Simulation summary

Cl-transfer step from adsorbed BHCl$_2$ to the Ir(111) surface, BHCl$_2$* → BHCl* + Cl* by optB88-vdW//rev-vdW-DF2 (remark: not checked against measurements) -> ΔE of reaction with adsorbates at infinite separation -0.33 eV
amorphous InGaZnO_x (In/Ga/Zn molar ratio 2/3/1), In atom (bonded to 5 O; 3.75 Å from the defect) at an O vacancy holding one H (charge -1; as H on metal; the missing O was bonded to 1 In and 2 Ga; nearest metals Ga at 2.0 Å, In at 2.1 Å, Ga at 2.2 Å, Ga at 2.6 Å and Ga at 3.4 Å) by LAK on r2SCAN geometries (remark: such values missed their lab check, which had only other elements; a learned potential made the glass; it may ionize in a larger cell; metals trap two of the electrons, and in HSE06 such forms are almost never as stable as charge +1) -> ¹¹⁵In NMR quadrupolar coupling parameter C_Q 232 MHz
bond scission in a free ZnCl(NSi$_2$H$_6$) molecule to form ZnCl and NSi$_2$H$_6$ by CCSD(T)//ωB97X-D3(BJ) (remark: not checked against measurements) -> bond strength (BDE, 0 K) 4.14 eV
an isolated pair of neutral Cu and Rb atoms, lowest electronic state found, head-on collision, by centre-of-mass energy by scalar-relativistic MP2 (remark: not checked against measurements) -> distance of closest approach r$_0$ at E = 1 eV 1.963 angstrom, distance of closest approach r$_0$ at E = 3 eV 1.780 angstrom, distance of closest approach r$_0$ at E = 10 eV 1.529 angstrom, distance of closest approach r$_0$ at E = 30 eV 1.289 angstrom, distance of closest approach r$_0$ at E = 100 eV 1.023 angstrom, distance of closest approach r$_0$ at E = 300 eV 0.805 angstrom
BMe3 adsorbed on amorphous HfO2 with 6.7 OH per nm², non-dissociative adsorption, θ = 0.84 nm⁻² by r2SCAN+rVV10 (remark: one small patch, and a learned potential made the glass) -> surface preparation energy (distortion to the adsorption geometry) 0.26 eV, E$_{def}$(adsorbate) 0.86 eV, interaction energy between the deformed adsorbate and the deformed surface -1.94 eV, non-local dispersion part of the adsorption energy -0.33 eV
amorphous In-Ga-Zn oxide (In:Ga:Zn = 3:2:1), O atom (bonded to 2 In and 1 Ga; 3.00 Å from the defect) at an O vacancy holding one H (charge -1; as H on metal; the missing O was bonded to 2 In, 1 Ga and 1 Zn; nearest metals Ga at 2.1 Å, In at 2.1 Å, Zn at 2.4 Å, In at 2.5 Å and In at 3.6 Å) by r²SCAN (remark: not checked against measurements; a learned potential made the glass; metals trap two of the electrons, and in HSE06 such forms are almost never as stable as charge +1; includes a lasting rearrangement of the glass; without the cell's charged background, about 0.2 eV higher per unit of positive charge; with the core hole its sign may differ) -> initial-state O 1s core-level binding energy shift relative to the O average in the defect-free film 0.01 eV, initial-state O 1s core-level shift (CLS) from the same atom's binding energy in the pristine structure -0.33 eV
adatom of titanium on the C49 TiSi$_2$(021) surface whose outermost layer is silicon, ideal truncation of the bulk crystal by PBEsol + transition-state theory with r2SCAN vibrations (remark: the same calculation in r2SCAN missed its lab check on pure metals' adatoms; uses lower magnetic states in which it wasn't relaxed; another, rearranged cut of this plane is lower; this ideal face wouldn't be stable in equilibrium) -> log10[D$_d$ (cm²/s)] along [100] at T = 300 °C -15.0, log10 of the mass-transfer surface diffusivity δ$_s$·D$_s$ in cm^3/s along [100] at 100 °C, stoichiometric composition -47.9, log10 of the mass-transfer surface diffusivity δ$_s$·D$_s$ in cm^3/s along [100] at 300 °C, stoichiometric composition -34.5, log10 of the mass-transfer surface diffusivity δ$_s$·D$_s$ in cm^3/s along [100] at 400 °C, stoichiometric composition -30.7
Si-N bond breaking by acid hydrolysis (H$_3$O⁺ in water, Si3N4 cluster model Si(OH)$_3$-NH$_2$), 3 extra explicit H2O, [etchant] = 1 M, associative pathway by ωB97M-V/SMD//B3LYP-D4 (remark: this method missed its lab check; the change with temperature is unreliable; ωB97M-V's Si-N barriers are far below those from measured etch rates) -> activation free energy at 80 °C (largest rise from the reactants or any earlier minimum) 29.7 kJ/mol, log10 of the per-bond transition state theory rate in s⁻¹ at 80 °C in 1 M etchant 8.5, activation free energy at 160 °C (largest rise from the reactants or any earlier minimum) 45.2 kJ/mol, log10 of the per-bond transition state theory rate in s⁻¹ at 160 °C in 1 M etchant 7.5
CH$_3$N(CH$_2$)CH$_2$C(CH$_2$)O* on Cu(111) by rev-vdW-DF2 -> d$_{min}$(C–Cu), adsorbate C to surface Cu 2.03 angstrom, d$_{min}$(O–Cu), adsorbate O to surface Cu 2.10 angstrom, d$_{min}$(N–Cu), adsorbate N to surface Cu 2.10 angstrom, max. C-C bond length (adsorbate) 1.52 angstrom, C–O bond distance in the adsorbate 1.32 angstrom, longest C-N bond length in the adsorbate 1.49 angstrom
monoclinic (P21/c) Hf0.5Zr0.5O2 with Al on 12.5% of the cation sites and compensating vacancies on 3.12% of the O sites, clamped to the polar phase's (111) plane at +2% biaxial strain, in its own lowest orientation, one quasi-random Hf14Zr14Al4O62 cell by GGA-PBEsol (remark: not checked against measurements; linear only in small fields) -> ⟨ε^S⟩, static relative permittivity 26.4, out-of-plane static permittivity at fixed strain, long axis about 55° and twofold axis about 55° from the film normal, with the normal inside the obtuse monoclinic angle 27.5, lowest principal clamped static permittivity ε^S 16.8, intermediate principal static dielectric constant (strain-clamped) 21.1, greatest principal value of the static relative permittivity tensor at zero strain change 41.2
pristine Ru(0001), Ru atom (in C8H8O2Ru; bonded to 6 C, and to 2 Ru of the surface) of reacted tricarbonyl(1,3-cyclohexadiene)ruthenium (split into C8H8O2Ru (on Ru) and CO (on Ru)), θ = 0.99 nm⁻² by RPBE ΔSCF on r2SCAN+rVV10 geometries (remark: not checked against measurements; other products may be lower; less sure for a transition metal in a compound) -> core-level Ru 3d5/2 binding-energy shift (relative to Ru bonded to 7 C in gaseous Ru(chd)(CO)3, after adding the adsorbate-free surface's work function) -2.25 eV
a-SiO$_2$ with 4.1 F atoms/nm², etch step (*O)SiF3 + ClF3(g) → *OClF2 + SiF4(g) (ClF3 breaking the last Si-O back bond; once the site has reacted with 1 HF), at the Si atom initially coordinated to three F at 1.56, 1.57 and 1.57 Å and one O at 1.61 Å, breaking the 1.61 Å bond, 1.45 nm² supercell by HSE06-D3(BJ)//r2SCAN+rVV10 with a CCSD(T) cluster correction (remark: r2SCAN+rVV10 missed its lab check on barriers; a lower path may exist; one patch of a glass that a learned potential made; one site of one small amorphous model; the surface is metastable, as it has a lower form) -> barrier height ΔE‡ above the adsorbed pre-reaction complex 0.63 eV, TS energy relative to isolated reactants 0.45 eV, effective barrier (largest energy rise from an earlier to a later state along the pathway, including desorption) 0.63 eV